Calculated properties

We ran r²SCAN on L12 Zr3Al and found that its energy of formation is -0.31 eV per atom.
We ran r2SCAN+rVV10 on MnFe2Se4 in I-42m, no. 121 and found that its energy of formation is -0.47 eV per atom.
When Tl3SbS4 in P-1 is calculated with r²SCAN, the energy of formation is -0.40 eV per atom.
We ran HSE06 on LaTiO2N in Ima2, no. 46 and found that its energy of formation is -2.84 eV per atom.
We ran r2SCAN+rVV10 on LaI in P6_3/mmc, no. 194 and found that its energy of formation is -1.17 eV per atom.
We ran r2SCAN+rVV10 on K3Hg2Bi3 in Cmcm, no. 63 and found that its energy of formation is -0.39 eV per atom.
When Y3CuGeS7 in P6_3, no. 173 is calculated with r2SCANh, the energy of formation is -1.72 eV per atom.
We ran r2SCAN+U on Ni2O3 in Fddd, no. 70 and found that its energy of formation is -0.86 eV per atom. Experimentally, Ni2O3 (phase not stated) has a formation enthalpy of -489.5 kJ/mol.
We ran r²SCAN on Mn5Ge3N8 in P-4, no. 81 and found that its energy of formation is -0.39 eV per atom.
When TmPd6CuSb in F-43m, no. 216 is calculated with r²SCAN, the energy of formation is -0.31 eV per atom.
We ran r2SCAN+U on NaZr2VF11 in C2/m, no. 12 and found that its energy of formation is -3.74 eV per atom.
When Sr2YCu2NbO8 in P4/mmm, no. 123 is calculated with r²SCAN, the energy of formation is -2.60 eV per atom.
When CsAgCl3 in I4/mmm, no. 139 is calculated with r2SCANh, the energy of formation is -1.32 eV per atom.
We ran r2SCAN+rVV10 on Li7YbBi3 in I4mm and found that its energy of formation is -0.65 eV per atom.
We ran r2SCAN+rVV10 on Na3Ti6NbO16 in P2_1/m, no. 11 and found that its energy of formation is -3.07 eV per atom.
When antiperovskite Fe3PdN is calculated with r2SCAN+rVV10, the energy of formation is -0.17 eV per atom.
When NaB3O5 in C2221 is calculated with r2SCAN+rVV10, the energy of formation is -2.56 eV per atom. Experiment gives Na2B6O10 (phase not stated) a formation enthalpy of -4580.6 kJ/mol.
When KIrGe4 in I4/mcm, no. 140 is calculated with r²SCAN, the energy of formation is -0.17 eV per atom.
We ran r2SCAN+rVV10 on AgMnCl3 in P6322 and found that its energy of formation is -1.23 eV per atom.
When Ra2LaPaO6 in C2/m, no. 12 is calculated with r²SCAN, the energy of formation is -3.51 eV per atom.
We ran LDA on LiPt2 in Fd-3m, no. 227 and found that its energy of formation is -0.38 eV per atom.
We ran r2SCAN+U on Rb4Mn3Cl12 in Im-3m, no. 229 and found that its energy of formation is -1.79 eV per atom.
When Li2MnAgP2 in P4_2/mcm, no. 132 is calculated with r²SCAN, the energy of formation is -0.50 eV per atom.
We ran r2SCAN+U on BaMoF5 in C2/c and found that its energy of formation is -3.38 eV per atom.